Simulation summary

| Crystal | Symmetry | System | Method | CBM depth below vacuum [eV] |
|---|---|---|---|---|
| F1 Se1 Zn1 (100) | No. 5 | 17.0 Å film | HSE | 3.98 |